Calculated properties

## orthorhombic ordered W0.5Mo0.5Rh (space group Pmm2, no. 25), neutral rhodium antisite on the molybdenum site, pure-element reservoirs, 32-atom supercell
WC results
remark: doubtful: it includes the strain energy of another functional's geometry
formation energy E_f: -0.27 eV

## cubic CuSnBi (space group F-43m, no. 216), neutral bismuth antisite on the copper site, pure-element reservoirs, 24-atom supercell
PBEsol+SOC results
remark: doubtful: it includes the strain energy of another functional's geometry
formation energy E_f: 1.17 eV